Calculated properties

* cubic YOF (F-43m): DFT-r2SCAN shear modulus G 74.0 GPa, elastic modulus 192 GPa, Poisson coefficient 0.29, density 5.28 g/cm^3, modulus of hydrostatic compression 156 GPa, universal anisotropy factor AU 0.58 [experiment: YOF (phase not stated): density = 5.18 g/cm³]
* monoclinic Sr2AlGe (P2_1/m): DFT-r2SCAN plasma energy 2.08 eV, root-mean-square Fermi velocity 3.11 ×10⁵ m/s, λ × ρ0 38.4 ×10⁻¹⁶ Ω m², minimum unscreened plasma frequency 1.30 eV, highest plasma frequency ωp in any direction 2.50 eV, ρ0λ along the best axis 28.3 ×10⁻¹⁶ Ω m²
* monoclinic In2ThBr6 (C2/c): r2SCAN+rVV10 Br 4p orbital occupancy per atom 5.3, occupied Br 4p band centre relative to the VBM -2.08 eV
* CaMgMnF6 (P-31c): r2SCAN+U mean Bader charge on calcium atoms 1.68 e, mean Bader charge on magnesium atoms 1.79 e, mean Bader charge on manganese atoms 1.67 e, mean Bader charge on fluorine atoms -0.86 e
* orthorhombic CsMoO3(IO3) (Pna2_1): r2SCAN shifted to the HSE06 gap direct optical absorption onset E_onset at 1 μm⁻¹ 3.92 eV, computed excess of the optical onset over the energy gap 0.13 eV, direct optical absorption onset E_onset at 10 μm⁻¹ 4.42 eV, direct absorption coefficient at 589 nm 0.00 per μm, ideal solar cell efficiency η (thickness L = 0.5 μm, direct absorption) 0.1 %
* LaIrGeP (P4/nmm): DFT-r2SCAN volume per atom 20.9 Å^3/atom
* tetragonal HfPt6In (P4/mmm): DFT-r2SCAN CIELAB lightness 81, a* (CIELAB colour) 3, CIE 1976 b* coordinate -3, C* value in CIELAB color space 5
* VW4Mo2 (P-1): DFT-r2SCAN single-crystal elastic constant C44 133 GPa, single-crystal elastic constant C55 149 GPa, single-crystal elastic constant C66 149 GPa, single-crystal elastic constant C14 -0.1 GPa, single-crystal elastic constant C15 0.7 GPa, single-crystal elastic constant C16 -0.8 GPa